First-principles data

* HfO8Sn3 (C222, #21), on the lattice of HfTi3O8: r²SCAN+D3(BJ)-ATM electron effective mass m* 0.37 m0
* indium monosulfide (InS) (P6_3/mmc, #194): LDA electron effective mass m* 0.11 m0; vs expt.: InS (orthorhombic, Pnnm): electron mass = 0.4 m_e